Simulation summary

| compound | case | functional | remark | result |
|---|---|---|---|---|
| BCl$_{3}$ adsorbed on Si-CH$_{3}$-terminated a-SiO$_{2}$ (4.1 Si-CH$_{3}$ nm⁻²) | molecular adsorption, coverage 0.69 nm⁻² | r2SCAN+rVV10 | one small patch, and a learned potential made the glass; at best metastable, as a reacted form is lower in r2SCAN+rVV10 | energy cost of deforming the surface to its adsorbed geometry 0.03 eV; deformation energy of the adsorbate 0.00 eV; ΔE$_{int}$ of the deformed adsorbate and slab -0.46 eV; nonlocal correlation contribution to the adsorption energy (dispersion) -0.41 eV; ΔZPE of adsorption 0.02 eV; highest-frequency harmonic mode of the adsorbate 959 cm⁻¹ |
| AlMe3 adsorbed on amorphous HfO2 with 6.7 OH per nm² | molecular adsorption, coverage 0.84 nm⁻² | r2SCAN+rVV10 | one small patch, and a learned potential made the glass; a bond of the surface opens | energy cost of deforming the surface to its adsorbed geometry 0.83 eV; deformation energy of the adsorbate 0.72 eV; ΔE$_{int}$ of the deformed adsorbate and slab -3.27 eV; nonlocal correlation contribution to the adsorption energy (dispersion) -0.28 eV |
| PCl$_{3}$ adsorbed on Si(100)-(2×1) with one OH and one H per dimer, all OH on the same side of the row | molecular adsorption, coverage 0.85 nm⁻² | r2SCAN+rVV10 | at best metastable, as a reacted form is lower in r2SCAN+rVV10 | energy cost of deforming the surface to its adsorbed geometry 0.02 eV; deformation energy of the adsorbate 0.01 eV; ΔE$_{int}$ of the deformed adsorbate and slab -0.48 eV; nonlocal correlation contribution to the adsorption energy (dispersion) -0.26 eV; ΔZPE of adsorption 0.02 eV; highest-frequency harmonic mode of the adsorbate 491 cm⁻¹ |
| P(OEt)3 adsorbed on hydroxylated α-Al2O3(0001), with 15.3 bridging OH per nm² | molecular adsorption, coverage 0.73 nm⁻² | r2SCAN+rVV10 | - | energy cost of deforming the surface to its adsorbed geometry 0.07 eV; deformation energy of the adsorbate 0.18 eV; ΔE$_{int}$ of the deformed adsorbate and slab -1.30 eV; nonlocal correlation contribution to the adsorption energy (dispersion) -0.61 eV |